DFT results

Within HSE06, neutral antisite Te on the Cu sublattice (Te$_\text{Cu}$) in CuCo$_2$Te$_4$ in I4$_1$/amd (28-site supercell, all Δμ = 0 relative to the elemental phases) (remark: doubtful: it includes the strain energy of another functional's geometry) is found to have a formation energy of 2.83 eV.